Compound & System & Theory & Remark & Oxygen-17 quadrupolar coupling C_Q [MHz] \\
\hline
amorphous phase of InGaZnO$_{4}$ (270 K/ps quench) & O atom (bonded to 2 In and 2 Ga at 1.89 to 2.25 Å), melt-quench model no. 2, without defects & LAK on r²SCAN geometries & such values missed their lab check; a learned potential made the glass & 2.70 \\
amorphous oxide with a metal composition of In:Ga:Zn = 3:1:2 & O atom (bonded to 2 In and 1 Ga; 2.83 Å from the defect) at an O vacancy (charge 0; the missing O was bonded to 1 In, 1 Ga and 2 Zn; nearest metals In at 1.4 Å, Zn at 1.8 Å, Zn at 2.6 Å, Ga at 3.0 Å and Ga at 3.6 Å) & LAK on r²SCAN geometries & such values missed their lab check; a learned potential made the glass & 3.78 \\
amorphous oxide with a metal composition of In:Ga:Zn = 3:1:1 & O atom (bonded to 2 In, 1 Ga and 1 Zn; 2.89 Å from the defect) at interstitial H (charge -1; as H on metal; nearest metals In at 1.9 Å, In at 1.9 Å, Ga at 2.7 Å, Zn at 3.0 Å and Zn at 3.0 Å) & HSE06 on r²SCAN geometries & such values missed their lab check; a learned potential made the glass; usually not the lowest form at this charge; includes a lasting rearrangement of the glass & 2.70 \\
amorphous oxide with a metal composition of In:Ga:Zn = 1:3:2 & O atom (bonded to 1 Ga and 2 Zn at 1.80 to 2.02 Å), melt-quench model no. 1, without defects & LAK on r²SCAN geometries & such values missed their lab check; a learned potential made the glass & 4.17 \\